Calculated properties

According to r²SCAN+rVV10, YZnPS (space group No. 166) has a C11 of 129 GPa, a C12 of 41.1 GPa, a C13 of 22.2 GPa, a C33 of 42.0 GPa, a C44 of 13.2 GPa and a C14 of -1.6 GPa.
At the r²SCAN+rVV10 level, C10H12ClNO (space group P-1) shows an effective electron mass at 2° to the a* axis of 1.6 mₑ, an electron effective mass at 9° from the normal to the ac plane of 2.4 mₑ and an electron mass 2° off the c-axis of 6.8 mₑ.
At the r²SCAN+rVV10 level, TlScGeSe₃ (space group No. 11) shows an atomic volume of 26.6 Å^3/atom.
At the r²SCAN+rVV10 level, SrZn₃As₃ (space group No. 176) shows a main component V_zz of the EFG tensor at Sr of -3.75 ×10²¹ V/m², an EFG asymmetry (Sr) of 0.00, an absolute value of the nuclear quadrupole coupling constant of strontium of 27.6 MHz, a highest Sr NQR frequency of 4.61 MHz, a main component V_zz of the EFG tensor at Zn of 4.84 ×10²¹ V/m² and an EFG asymmetry (Zn) of 0.24.
At the hybrid DFT (HSE06) level, TlTiSbO₆ (space group No. 149) shows a calculated minimum direct energy gap of 3.20 eV, a calculated band-gap energy (incl. SOC) of 2.95 eV and a calculated lowest direct energy gap with spin–orbit effects of 3.22 eV.
According to DFT (r2SCAN), HfPdGa (space group No. 190) has a number of 4p electrons per gallium atom in filled states of 2.4 and an occupied Ga 4p band center relative to the Fermi level of -3.04 eV.
At the DFT (r2SCAN) level, Ca2GeO4 (space group Pnma) shows an average QTAIM charge of Ca of 1.61 e, an average QTAIM charge of Ge of 2.38 e and an average QTAIM charge of O of -1.40 e.
According to DFT (r2SCAN), CaCuTi(PO₄)₃ (space group No. 161) has a splitting between the top valence band and the next same-spin band of 0.03 eV.
At the DFT (r2SCAN) level, CaMgSn₅ (space group No. 65) shows an absolute value of the nuclear quadrupole coupling constant of magnesium of 3.41 MHz and a highest Mg NQR frequency of 0.971 MHz.
At the DFT (r2SCAN) level, CsSmW2O8 (space group P-3m1) shows a splitting of the top two valence bands of 0.00 eV.
At the DFT (r2SCAN) level, Mg₂NiPd (space group No. 225) shows an interband part of Im ε(ω) at a photon energy of 0.5 eV of 31, an interband part of Im ε(ω) at a photon energy of 0.75 eV of 22, an interband part of Im ε(ω) at a photon energy of 1 eV of 19, an interband part of Im ε(ω) at a photon energy of 1.25 eV of 17, an interband part of Im ε(ω) at a photon energy of 1.5 eV of 14 and an interband part of Im ε(ω) at a photon energy of 2 eV of 14.
At the r²SCAN+U level, Sr₃Nb₂VO₉ (space group No. 164) shows an atomic volume of 12.8 Å^3/atom.
At the r²SCAN+rVV10 level, K2AgBr4 (space group P4/mmm) shows an atomic volume of 32.9 Å^3/atom.
According to r²SCAN+rVV10, C30H22Br8Cd2N4O12 (space group P-1) has a main component V_zz of the EFG tensor at Cd of -8.87 ×10²¹ V/m² and an EFG asymmetry (Cd) of 0.87.
According to DFT (r2SCAN), La₂NiIn₁₀ (space group No. 139) has an electronic density of states at the Fermi level N(E_F) of 0.26 per eV per atom.
At the DFT (r2SCAN) level, GeV₂S₄ (space group No. 12) shows a C46 of 1.4 GPa.